Computed values

Calculations on ScTiSe3 in C2/m with r2SCAN yield an E_form of -1.59 eV/atom.
With r2SCAN, we obtain for BaCu2Al3 in Cmcm an E_form of -0.34 eV/atom.
Calculations on Ca3Pt9B2As in P-3m1 with r2SCAN yield an E_form of -0.73 eV/atom.
With r2SCAN+rVV10, we obtain for BaAg2SiTeS3 in P1 an E_form of -0.94 eV/atom.
Calculations on Ba2Ca(VO)2(PO4)4 in Pc with r2SCAN yield an E_form of -2.79 eV/atom.
With r2SCAN, we obtain for Rh3Zn2Sn in P4/mmm an E_form of -0.47 eV/atom.
With r2SCAN+U+rVV10, we obtain for Mn3In2I8 in C2/m an E_form of -0.68 eV/atom.
Calculations on RbAgPtF6 in P312 with r2SCAN yield an E_form of -1.89 eV/atom.
With r2SCAN, we obtain for CePd2Sn2 in P21/m an E_form of -0.80 eV/atom.
Calculations on LiTlAgCl3 in P21/m with r2SCAN+rVV10 yield an E_form of -1.29 eV/atom.
With r2SCAN+rVV10, we obtain for RbAlCl4 in Pnma an E_form of -2.10 eV/atom.
Calculations on Sr3PbH2 in Cmcm with r2SCAN+rVV10 yield an E_form of -0.70 eV/atom.
With r2SCAN, we obtain for Li3Pd4As in I4/mmm an E_form of -0.50 eV/atom.
Calculations on Ba4La3YTe8 in R-3m with r2SCAN+rVV10 yield an E_form of -1.91 eV/atom.
Calculations on VPd5 in Cmmm with r2SCAN yield an E_form of -0.22 eV/atom.
With r2SCAN, we obtain for La4RhAl12 in Im-3m an E_form of -0.50 eV/atom.
With r2SCAN, we obtain for Ca2MgAg2 in P4/mbm an E_form of -0.26 eV/atom.
Calculations on 2×2×2 charge-density-wave TiSe2 with r2SCAN+rVV10 yield an E_form of -1.30 eV/atom.
With r2SCAN, we obtain for CaSc2Cu4Si4 in Immm an E_form of -0.57 eV/atom.
Calculations on Na3CaB5O10 in P-1 with r2SCAN yield an E_form of -2.62 eV/atom.
With r2SCAN, we obtain for PbB4S7 in Pmn21 an E_form of -0.53 eV/atom.
With r2SCAN+U+rVV10, we obtain for HgFeBr4 in P-42c an E_form of -0.62 eV/atom.
Calculations on MgZn2-type KNa2 with r2SCAN yield an E_form of 0.00 eV/atom. In the lab, it shows a formation enthalpy of -3.01 kJ/mol, or -0.0104 eV/atom (C14).
Calculations on La5In3S in P-1 with r2SCAN yield an E_form of -0.99 eV/atom.